Compound	Space group	System	Theory	Remark	Result
reaction Ru(CH2CHCHCH2)(PhEt)* → Ru(CH2CHCCH2)(PhEt)* + H* on Ru(10-15) precovered with 1.2 PhEt per nm²	-	1.69 nm² cell, PhEt: ethylbenzene	r²SCAN+rVV10//rev-vdW-DF2	the same calculation in rev-vdW-DF2 missed its lab check on clean surfaces' barriers; it binds differently on the clean surface	ΔE_TS relative to the clean surface (gas-phase reference for both) -0.42 eV
alpha-quartz SiO2	P3221	Mg on Si's site next to Mg on Si's site, charge -1, spin 1/2, about C1 symmetry, nucleus: O with 1 Si at 1.56 Å and 1 Mg at 1.88 Å, 2.49 Å from the atom with the most spin	r²SCAN on HSE06 geometries	-	e²qQ/h for ¹⁷O -1.93 MHz; Voronoi spin population of the atom 0.050 electrons
WF6 on chlorinated α-phase Al2O3(0001), terminal Cl density 5.1 nm⁻², bridging OH density 5.1 nm⁻²	-	coverage 0.73 per nm², intact	rev-vdW-DF2//r²SCAN+rVV10	not checked against measurements; at best metastable, as a reacted form is lower in r2SCAN+rVV10	E_ads (negative for stable adsorption) -0.15 eV
clean palladium (111) surface	-	ordered monolayer of the thiol C4H10S (R-SH → RS* + ½ H2, R = butyl), 5.09 molecules per nm², 1 per cell	rev-vdW-DF2	this kind of calculation missed its lab check; r2SCAN+rVV10's magnetism here may be an artefact; such tilts were far too large	inclination of the molecular tails to the surface normal 35 deg
amorphous In-Ga-Zn oxide (In:Ga:Zn = 4:2:3)	-	O atom (neighbours Ga at 1.87 Å (which has 5 O), Zn at 1.97 Å (4 O), In at 2.11 Å (6 O); 3.07 Å from the defect) at an O vacancy (charge 0; the missing O was bonded to 1 In, 1 Ga and 1 Zn; nearest metals In at 1.4 Å, Zn at 1.9 Å, Zn at 2.7 Å, Ga at 3.1 Å and In at 3.4 Å)	r²SCAN with half a core hole	such values missed their lab check; a learned potential made the glass	change in oxygen K-edge X-ray absorption onset energy from that of the same atom without the defect -0.11 eV; O K-edge XAS centroid shift vs. the same atom in the defect-free structure 0.12 eV
Si2N2O	Cmc21	Al on Si's site next to B on Si's site, charge 0, spin 1, about C1 symmetry, nucleus: O with 1 B at 1.44 Å and 1 Si at 1.63 Å, 2.42 Å from the atom with the most spin	HSE06	-	a_iso(¹⁷O) -16.2 MHz; A_dip(¹⁷O) (A∥ = A_iso + 2A_dip) 3.25 MHz; e²qQ/h for ¹⁷O -6.77 MHz; asymmetry parameter of the electric-field-gradient (EFG) tensor 0.17; Voronoi spin population of the atom 0.071 electrons; s contribution to the site's PAW-sphere spin magnetisation 0.004 electrons
In1 P1	-	Ag_In center, in its lowest form at each charge	DD-r²SCAN	-	charge-state transition level (1-/2-) referenced to the VBM 0.70 eV; pressure coefficient of ε(-1/-2) − E_V 9 meV/GPa; pressure coefficient of E_C − ε(-1/-2) 79 meV/GPa
wurtzite BeO	P63mc	H_i–v_Be pair, charge 0, C1 symmetry, local vibrational mode: the only one, mainly a stretch of O-H	r2SCAN	a nearby empty level may soften the modes too much	harmonic frequency ω 3363 cm-1; ω_harm (defect H → D) 2448 cm-1; harmonic vibrational frequency with ¹⁸O substituted for ¹⁶O at an O site 0.99 Å from the defect H atom 3353 cm-1
the reaction AlH(CH3)* → Al(CH3)* + H* on Al/Cu-terminated θ-CuAl2(101)	-	-	rev-vdW-DF2	this method missed its lab check	activation energy (E_a) relative to the adsorbed reactant state 0.31 eV
hydroxylated wurtzite ZnO(0001), with 5.6 bridging OH per nm²	-	ordered monolayer of the aminosilane C22H49NSi (O-H* + R-SiMe2(NMe2) → O-SiMe2R* + HNMe2, R = octadecyl)	r²SCAN+rVV10 on rev-vdW-DF2 geometries	not checked against measurements; the polar slab has an unscreened field; a small difference, which magnifies errors	reaction energy per additional molecule as coverage goes from 2.22 to 2.77 nm⁻² (negative if favourable) -2.6 eV
amorphous TiSi2O6	-	one NH3 molecule, at one cell's bottleneck, in a ring of 3 Ti, 3 Si and 6 O atoms, centred 1.84 Å from the nearest atom of the undisturbed glass, closest contact H to O 2.00 Å	r²SCAN on r²SCAN+rVV10 geometries	not checked against measurements; a learned potential made the glass	permeation activation energy E_P (maximum along the most favorable pathway through the glass, measured from the free gas) 0.56 eV; activation energy for diffusion, from the most stable site to the top of the easiest path through the glass 1.39 eV
HF-induced splitting of SiH2(GeH3)-GeH3 (SiGe model cluster) at its Si–Ge bond under aqueous conditions	-	6 further explicit waters, etchant at 1 mol/L, associative path	PBE0-D3(BJ)/SMD//B3LYP-D4	this method missed its lab check; no saddle was found, so a constrained structure stands in for it	Gibbs free energy of TS2 (Si–Ge bond cleavage) relative to the separated reactants at 25 °C 98.3 kJ/mol
O4 Si1 Zr1	I41/amd	H_i–F_O pair, charge -1, spin 1/2, about C1 symmetry, nucleus: Zr with 7 O at 2.19 to 2.35 Å and 1 F at 2.30 Å, with the most spin	r²SCAN on HSE06 geometries	hardly checked against measurements for such a metal; the orbital term is left out, and may be large; the isotropic part lacks core polarization; in a test radical the isotropic part was over 25% off the all-electron value	⁹¹Zr dipolar hyperfine term T (A∥ = a_iso + 2T) 19.6 MHz
adsorbate-free Si(100) with buckled Si-Si dimers in a p(2×2) arrangement	-	C atom (bonded to 3 H and C; one of 4 alike) of intact adsorbed SiH3(NiPr2), coverage 0.85 per nm²	HSE06 ΔSCF on r²SCAN+rVV10 geometries	not checked against measurements; at best metastable, as a reacted form is lower	C 1s core-level shift with respect to C bound to 3 H and another C in gaseous SiH3(NiPr2) -0.41 eV
monoclinic HfO2	P21/c	v_O–Sr_Hf pair, on the O site with 3 Hf neighbours at a mean 2.08 Å, net spin 0 μB at charge 0 and 1 μB at charge -1	HISS	such barriers missed their lab check, and real ones can be far lower	electron capture barrier from Marcus theory (initial charge state 0) 0.00 eV
Mg1 O1	-	Cu_Mg center, charge -1, atom: Mg with 6 O at 2.00 to 2.11 Å, 4.2 Å from the defect	HSE06 ΔSCF on r²SCAN geometries	such values missed their lab check, which had only other elements; the frozen core may make Mg's shifts 10 to 20% too large	E_B(Mg 2p) − E_B(Mg 2p, perfect crystal) -0.56 eV